Calculated properties

CH₂CCH₂ adsorbate on Cu(111) / detailed balance with unit sticking on optB88-vdW//rev-vdW-DF2 (remark: the same calculation in rev-vdW-DF2 missed its lab check on binding energies) / log10 of the desorption rate constant in s⁻¹ (200 °C) 11.3 / log10 of the desorption rate constant in s⁻¹ (300 °C) 12.2 / log10 of the desorption rate constant in s⁻¹ (400 °C) 12.9
InGaZnO₄ (IGZO) in P2/m, Va(Ga) center, ordered cation sublattice, most stable configuration taken separately for each charge state / DD-r²SCAN (remark: a doubtful state; the supercell may bias an open shell's anisotropy; not checked against measurements) / lowest principal value of the elastic dipole (positive if it expands the crystal) (charge 0) 1.8 eV / middle principal value of the elastic dipole (positive if it expands the crystal) (charge 0) 9.2 eV / highest principal value of the elastic dipole (positive if it expands the crystal) (charge 0) 9.9 eV
the gas-phase dissociative ionization e⁻ + AlCl(NH2)2 → AlCl(NH2)⁺ + NH2 + 2 e⁻ / B2GP-PLYP-D3(BJ)//ωB97X-D3(BJ) (remark: not checked against measurements) / thermochemical threshold energy at 0 K 11.81 eV
β-Si₃N₄(0001) surface with 6.0 NH₂/nm² and 6.0 NH/nm², reaction N-H* + Ta(NMe2)5 → N-Ta(NMe2)4* + HNMe2 (first ligand exchange), surface cell area 1.50 nm² / r²SCAN+rVV10 / zero-point correction to the activation barrier (from the adsorbed state) -0.10 eV / zero-point correction to the transition-state energy (relative to the separated reactants) -0.09 eV / zero-point correction to the adsorption energy before reaction 0.01 eV / zero-point correction to the reaction energy (from the separated reactants to the separated products) -0.03 eV
m-HfO₂ (031) twin boundary / r2SCAN (remark: not checked against measurements) / grain boundary energy 1.643 J/m² / excess volume per area 0.30 Å
MoSi2 in I4/mmm, C11b structure, under a constant hydrostatic tension of 2 GPa, in tension along [001], other stresses relaxed, stress and strain counted from the hydrostatic state / r2SCAN (remark: past the first instability in r2SCAN) / distance between the Mo-Si neighbours that the load stretches most (at 10% tensile strain) 2.933 Å / distance between the Mo-Si neighbours that the load stretches most (at 12.5% tensile strain) 3.018 Å / distance between the Mo-Si neighbours that the load stretches most (at 15% tensile strain) 3.106 Å / distance between the Mo-Si neighbours that the load stretches most (at 17.5% tensile strain) 3.197 Å / distance between the Mo-Si neighbours that the load stretches most (at 20% tensile strain) 3.292 Å / distance between the Mo-Si neighbours that the load stretches most (at 22.5% tensile strain) 3.394 Å
isolated neutral Y–Ir atom pair, different orbitals for different spins, lowest state found / scalar-relativistic MP2 (remark: unlike r2SCAN's) / net number of unpaired spins (0.35 Å apart) 0.00
BuNH2 adsorbed on Mo(110), with half a layer of O in threefold hollows (2×1), associative (non-dissociative) adsorption at 0.89 nm⁻² / r²SCAN+rVV10 / deformation energy of the surface 0.24 eV / deformation energy of the adsorbate 0.06 eV / interaction energy of the deformed adsorbate and surface -1.90 eV / nonlocal dispersion term of the adsorption energy -0.52 eV
gas-phase dissociative electron attachment e⁻ + SnMe3(dmae) → SnMe3 + dmae⁻, dmae: 2-dimethylaminoethoxo / ωB97M-V//ωB97X-D3(BJ) (remark: not checked against measurements) / thermochemical threshold energy at 0 K 1.89 eV
amorphous oxide of In and Ga in the atomic ratio 1:2, metal with a share of the trapped electrons at an O vacancy (charge 0) / LAK ΔSCF on r²SCAN geometries (remark: not checked against measurements; a learned potential made the glass) / core-level Ga 2p binding-energy shift (relative to its element's mean in the defect-free film, mean over 9 sites where that is Ga) -0.37 eV / core-level Ga 2p binding-energy shift (relative to its element's mean in the defect-free film, lowest of 9 sites where that is Ga) -0.82 eV / core-level Ga 2p binding-energy shift (relative to its element's mean in the defect-free film, highest of 9 sites where that is Ga) 0.03 eV / scatter (1σ) of the core-level Ga 2p binding-energy shift (over 9 sites where that is Ga) 0.31 eV
ML BN atop polar ML CuBiP₂Se₆, (√7×√7)R19° on (1×1), polar layer strained to fit, with BN on its Cu-bearing face and its dipole pointing toward that face / r²SCAN+rVV10 (remark: not checked against measurements) / valence band maximum relative to the vacuum above (at 0.50 of the way from Γ to M in the supercell's folded zone) -5.599 eV / share of the valence band maximum on layer 1 from the bottom 100 % / share of the valence band maximum on layer 2 from the bottom 0.00 % / conduction band minimum relative to the vacuum above (at Γ in the supercell's folded zone) -3.952 eV / share of the conduction band minimum on layer 1 from the bottom 99 % / share of the conduction band minimum on layer 2 from the bottom 1 %
SrTiO₃ (perovskite), (111) film clamped to the lattice of SrMoO3, space group Cc, pseudocubic axes a ≤ b ≤ c / PBEsol (remark: the same calculation in r2SCAN+rVV10 missed its lab check; functionals give different space groups; the cell is polar, so this may be a frozen ferroelectric's response; r2SCAN+rVV10 missed a lab check of how strain shifts anatase's soft mode; omits the quantum motion that keeps real SrTiO3 non-polar) / soft-mode frequency along a 34 cm-1 / soft-mode frequency along b 38 cm-1 / soft-mode frequency along c 34 cm-1 / soft-mode share of the ionic permittivity along a 0.23 / soft-mode share of the ionic permittivity along b 0.38 / soft-mode share of the ionic permittivity along c 0.14
gas-phase reaction AlH2F → AlF + H2 / r²SCAN-D4//ωB97M-V (remark: the same calculation in ωB97M-V missed its lab check on main-group barriers; the program warned about an electronic state) / activation enthalpy at 298 K (one step) 315.6 kJ/mol
a parallel bilayer of WS2 on MoS2 sliding from AbA BcB to AbA CaC stacking, sites lettered from the bottom, anions in capitals, strained to a common lattice / rev-vdW-DF2 (remark: not checked against measurements; sensitive to the choice of valence shells) / interlayer binding energy (in AbA CaC stacking) 22.41 meV/Å² / sliding barrier (out of AbA CaC stacking) 16.26 meV per unit cell / sliding barrier per area (out of AbA CaC stacking) 1.873 meV/Å² / sliding barrier (out of AbA BcB stacking) 15.27 meV per unit cell / peak interlayer shear stress (out of AbA CaC stacking) 515 MPa
amorphous oxide of In and Ga in the atomic ratio 1:1, O atom (bonded to 2 In and 1 Ga at 1.90 to 2.12 Å), quenched structure 1, no defects / HSE06 on r²SCAN geometries (remark: such values missed their lab check; a learned potential made the glass) / quadrupole coupling C_Q of ¹⁷O 4.87 MHz
RuF adsorbed on Ru(0001) precovered with 9.8 NH per nm², 1.02 nm² cell / optB88-vdW//rev-vdW-DF2 (remark: the same calculation in rev-vdW-DF2 missed its lab check on clean surfaces) / formation energy (against Ru(s), HF(g) and H2(g)) 1.03 eV / change in adsorption energy from the clean surface (positive if weaker) 0.92 eV